Formula  Symmetry  Case  Theory  Remark  Result
alpha-Al2O3  -  Al_i defect, charge +1, C3 symmetry  DFT-r2SCAN  -  mean separation of the defect's aluminum atom from 3 neighbouring oxygen atoms 1.945 Å; total magnetic moment (spin contribution) 0 μ_B
amorphous In-Ga-Zn oxide (In:Ga:Zn = 2:1:2)  -  In atom (bonded to 6 O; 3.89 Å from the defect) at an O vacancy (charge 0; the missing O was bonded to 1 In and 3 Zn; nearest metals Zn at 1.5 Å, In at 1.9 Å, Zn at 2.3 Å, Zn at 2.5 Å and Zn at 3.7 Å)  DFT-r2SCAN  such values missed their lab check, which had only other elements; a learned potential made the glass; the sign means little, as η is near 1  ¹¹⁵In NQCC (C_Q) 131 MHz; asymmetry η_Q of the quadrupole coupling tensor 0.90
elementary step Si3H8* → SiH3SiH2SiH2* + H* on the Co/Si-terminated CoSi(100) surface precovered by 0.6 iPr-dad nm⁻²  -  1.56 nm² cell, iPr-dad: 1,4-diisopropyl-1,4-diazabutadiene  harmonic transition-state theory on optB88-vdW//rev-vdW-DF2  the same calculation in rev-vdW-DF2 missed its lab check on clean surfaces' barriers  log10 of the unblocked reaction probability per gas-surface encounter at 300 °C (no blocking by the layer) 0.0
InAlP2  P-4m2  N on P's site  DD-RSH-CAM  -  acceptor level (-1/0) above E_v 2.24 eV; acceptor level (-1/0) below E_c 0.13 eV